Calculations on ordered Zr0.5Ti0.5O2 (P-42_1m) with DFT-PBE yield a D_calc of 4.736 g/cm^3, an average nearest-neighbour interatomic distance of 1.987 Å, a unit-cell parameter a of 4.775 Å, a unit-cell edge length c of 6.247 Å and a mean Zr-site bond distance (CN = 6) of 2.104 Å. When Zr0.5Ti0.5O2 (orthorhombic, Pbcn) is measured, the density is 5.15 g/cm³ (theoretical density from unit cell).
Calculations on the indium aluminum oxide InAlO3 (P6_3/mmc) (at 1.5 GPa) with SevenNet-0+D3(BJ) (machine-learned potential) yield a volume per atom of 11.0 Å3/atom.
With DFT-PBE, we obtain for the strontium titanium lead oxide Sr2TiPbO6 (Amm2) (at 6 GPa) a volume per atom of 13.6 Å3/atom.
Calculations on CdZn2Al2O6 (R3m) with DFT-PBEsol yield a hole conductivity effective mass (directional harmonic mean) of 1.147 mₑ.
Calculations on FeAu2Ni intermetallic (P4/mmm) with DFT-PBE (remark: not the ground state) yield a ΔH_f of 0.14 eV/atom.
Calculations on TiSiO4 (Cc) with DFT-PBE yield an electron effective mass of 3.25 mₑ.
Calculations on NbRu (P4/mmm) (at 12 GPa) with DFT-PBEsol yield a lowest ω_opt(Γ) (< 0 if imaginary) of 160.9 cm-1.
Calculations on NbNiAl2 (I-4m2) (+2% uniaxial strain along [100], other dimensions held) with DFT-PBEsol yield an electronic DOS in a window of about ±0.2 eV centered on the Fermi energy of 0.874 states/eV per atom and an average Fermi velocity of 2.861 10⁵ m/s.